Computed values

According to r²SCAN, Hf diffusion via vacancies in hexagonal Ta2AlC (P63/mmc, No. 194) (starting from Hf on Al's site and a vacancy of Al, whose lowest pair has Hf moved to Ta's site) has a magnetic moment of Hf at the transition state of 0 Bohr magnetons, a relaxation volume at the saddle point of 7.0 Å³, a minimum Hf-Al distance at the transition state of 2.67 Å and a minimum Hf-Ta distance at the transition state of 2.69 Å.